1. isolated system of one neutral krypton atom and one neutral zirconium atom, lowest electronic state found, the interaction energy over the bare nuclei's repulsion: scalar-relativistic r²SCAN (remark: not checked against measurements) screening function (0.7 Å apart) 0.0239, screening function (0.8 Å apart) 0.0172, screening function (0.9 Å apart) 0.0127
2. amorphous InGaZnO₄ (a-InGaZnO₄), In atom (bonded to 5 O and 1 H; to 5 O without the defect; 2.06 Å from the defect) at an O vacancy holding two H (charge +2; as one H on metal and a hydroxyl; the missing O was bonded to 3 In; nearest metals In at 2.0 Å, In at 2.1 Å, In at 2.3 Å, Zn at 3.1 Å and In at 3.2 Å): HSE06 on r²SCAN geometries (remark: such values missed their lab check, which had only other elements; a learned potential made the glass) quadrupole coupling C_Q of ¹¹⁵In -188 MHz
3. amorphous indium gallium zinc oxide with an atomic ratio of In:Ga:Zn = 1:2:1, O atom (neighbours Ga at 1.82 Å (which has 4 O), Ga at 1.89 Å (5 O), In at 2.09 Å (5 O); 2.66 Å from the defect) at an O vacancy (charge 0; the missing O was bonded to 1 In, 2 Ga and 1 Zn; nearest metals Ga at 1.6 Å, In at 1.7 Å, Ga at 2.5 Å, Zn at 2.6 Å and In at 3.8 Å): r²SCAN ΔSCF (remark: not checked against measurements; a learned potential made the glass) core-level O 1s binding-energy shift (relative to its element's mean in the defect-free film) 0.22 eV
4. GeH(CF₃)⁺ + H + 2e⁻ channel in electron ionization of gaseous GeH₂(CF₃): ωB97M-V//ωB97X-D3(BJ) (remark: not checked against measurements) thermochemical threshold energy at 0 K 11.66 eV
5. gas-phase dissociative electron attachment e⁻ + GaEt2Cl → GaEtCl + C2H5⁻: CCSD(T)//ωB97X-D3(BJ) (remark: not checked against measurements) thermochemical threshold energy at 0 K 3.24 eV
6. H_i near the a-HfO₂/a-In₂O₃ interface, 5.4 Å into the amorphous HfO2 from interface 2, bonded to 1 O at charge +1, bonded to 2 Hf at charge -1: TASK (remark: one site in one model; the same calculation in HSE06 missed its lab check) effective correlation energy U (charge 0) -4.12 eV
7. reaction RuCl₄(g) + SiH₃N(CH₃)₂(g) → Ru(N(CH₃)₂)Cl₃(g) + SiH₃Cl(g) (ligand exchange): ωB97X-D3(BJ) (remark: a ground state's spin is unsure) reaction entropy at 298 K and 1 bar -3.6 J/(mol K), zero-point contribution to the reaction enthalpy 0.7 kJ/mol
8. O vacancy near the interface of HfO₂/SiO₂ on the (001) surface of Si, 0.1 Å into the amorphous HfO2 from interface 2, the first interface of SiO2 with HfO2, at a site bonded to 2 Hf + 1 Si: TASK (remark: one site in one model; a nearby site is lower; a lower state of another sort isn't counted; the defect moves or rebonds away from this site; includes a wider rearrangement of the stack; not converged with the cell's size; a lower structure may be missing; the same calculation in HSE06 missed its lab check) effective correlation energy U (charge +1) -2.58 eV
9. surface dissociation step CH₃CCHCCH₃* + * → CH₃CCHCCH₂* + H* on Co/Si-terminated CoSi(100): rev-vdW-DF2 C-H distance in the transition state (breaking bond) 1.73 Å, magnitude of the transition state's imaginary frequency (rigid slab) 555 cm-1, net Bader charge on the adsorbate in the transition state -1.04 e, zero-point correction to the forward barrier -0.12 eV
10. wurtzite GaN alloyed with Gd at 8.33% of the cation sites, stress-free, one quasi-random Ga44Gd4N48 cell: r²SCAN+rVV10 effective coordination number of Ga 4.0, mean bond length of Ga 1.953 Å, effective coordination number of Gd 4.0, mean bond length of Gd 2.229 Å, effective coordination number of N 3.8, mean bond length of N 1.961 Å
11. Mo(CH₂CHCH₂)* → Mo(CH₂CCH₂)* + H* on Mo(321): RPBE//rev-vdW-DF2 (remark: this method puts whole depositions too far uphill) reaction energy (each species adsorbed separately) 0.00 eV
12. wurtzite ZnO with Na on 8.33% of the cation sites and Al on 8.33% of the cation sites, stress-free, one quasi-random Zn40Na4Al4O48 cell: PBEsol (remark: not checked against measurements) electromechanical coupling kt² 8.3 %